Q: What does r2SCAN+rVV10 give for one H2 molecule in hydrogenated amorphous silicon, with 10% H (modelled as H12Si108) (at one cell's bottleneck, in a ring of 7 Si atoms, centred 1.97 Å from the nearest atom of the undisturbed glass, closest contact H to Si 1.94 Å) (remark: a learned potential made the glass; for the intact gas, which may also react with the glass)?
A: The length of the activated jump is 5.5 angstrom, the largest net host-atom displacement for the hop across the barrier is 0.4 angstrom, the barrier height of that single hop above the higher of its two minima, at coarser numerical settings is 0.44 eV and the single-jump Ea from the more stable side (coarser settings) is 1.67 eV.

Task: estimate the r2SCAN+rVV10 result for one Ne atom in borophosphosilicate glass with a 3:2:14 molar ratio of boron to phosphorus to silicon (model composition Si28B6P4O75) (at one cell's bottleneck, in a ring of 5 Si, 3 B, 1 P and 9 O atoms, centred 1.92 Å from the nearest atom of the undisturbed glass, closest contact Ne to B 2.30 Å) (remark: the glass is a bond-switching model; the top is approximate, as no saddle converged).
Answer: length of the activated jump 7.1 angstrom, largest net host-atom displacement for the hop across the barrier 0.1 angstrom, barrier height of that single hop above the higher of its two minima, at coarser numerical settings 0.63 eV and single-jump Ea from the more stable side (coarser settings) 0.68 eV

Q: What does r2SCAN+rVV10 give for one Cl2 molecule in amorphous carbon-doped silicon oxide (SiCOH) with a methyl/Si molar ratio of one third (represented by Si30C10O55H30) (bottleneck of one cell, d(center–nearest atom) = 1.52 Å in the unperturbed host, guest–host d_min = 2.46 Å for Cl···H) (remark: the glass is a bond-switching model; a lower path may be missing)?
A: The length of the activated jump is 3.1 angstrom, the largest net host-atom displacement for the hop across the barrier is 2.8 angstrom, the barrier height of that single hop above the higher of its two minima, at coarser numerical settings is 0.13 eV and the single-jump Ea from the more stable side (coarser settings) is 0.86 eV.

Task: estimate the r2SCAN+rVV10 result for one Xe atom in fluorosilicate glass (SiOF) with 7% F (modelled as Si36F8O68) (at one cell's bottleneck, in a ring of 7 Si and 7 O atoms, centred 2.47 Å from the nearest atom of the undisturbed glass, closest contact Xe to O 2.94 Å) (remark: the glass is a bond-switching model).
Answer: length of the activated jump 3.3 angstrom, largest net host-atom displacement for the hop across the barrier 0.5 angstrom, barrier height of that single hop above the higher of its two minima, at coarser numerical settings 0.20 eV and single-jump Ea from the more stable side (coarser settings) 0.97 eV

Task: estimate the r2SCAN+rVV10 result for one Xe atom in a-BN (sp²) (at the bottleneck found in one amorphous cell, encircled by 8 B and 8 N atoms, centered 2.3 Å from the closest unperturbed network atom, Xe and B making the closest contact at 2.69 Å) (remark: the glass is a bond-switching model).
Answer: length of the activated jump 5.1 angstrom, largest net host-atom displacement for the hop across the barrier 0.6 angstrom, barrier height of that single hop above the higher of its two minima, at coarser numerical settings 1.17 eV and single-jump Ea from the more stable side (coarser settings) 1.87 eV

Task: estimate the r2SCAN+rVV10 result for one Ar atom in amorphous Si36O75H6 cell representing SiO2 with one OH per six silicon atoms (diffusion bottleneck in one simulation cell, ring of 10 Si + 10 O, center 0.64 Å from the nearest unperturbed host atom, closest contact d(Ar–H) = 2.32 Å) (remark: the glass is a bond-switching model).
Answer: length of the activated jump 6.5 angstrom, largest net host-atom displacement for the hop across the barrier 0.3 angstrom, barrier height of that single hop above the higher of its two minima, at coarser numerical settings 1.69 eV and single-jump Ea from the more stable side (coarser settings) 1.91 eV

Task: estimate the r2SCAN+rVV10 result for one He atom in P-doped silica glass (PSG, atomic P/Si = 1/8, Si32P4O74 supercell) (at one supercell's bottleneck, ringed by 6 Si and 6 O atoms and centred 2.11 Å from the nearest atom of the empty host, with a closest He–O contact of 2.29 Å) (remark: the glass is a bond-switching model).
Answer: length of the activated jump 4.1 angstrom, largest net host-atom displacement for the hop across the barrier 0.2 angstrom, barrier height of that single hop above the higher of its two minima, at coarser numerical settings 0.10 eV and single-jump Ea from the more stable side (coarser settings) 0.23 eV

Task: estimate the r2SCAN+rVV10 result for one H2 molecule in non-crystalline GeS2 (at one supercell's bottleneck, ringed by 9 Ge and 9 S atoms and centred 2.64 Å from the nearest atom of the empty host, with a closest H–S contact of 2.81 Å) (remark: a learned potential made the glass; one of the path's saddles is unconfirmed, so the barrier may be too low).
Answer: length of the activated jump 3.1 angstrom, largest net host-atom displacement for the hop across the barrier 0.2 angstrom, barrier height of that single hop above the higher of its two minima, at coarser numerical settings 0.07 eV and single-jump Ea from the more stable side (coarser settings) 0.19 eV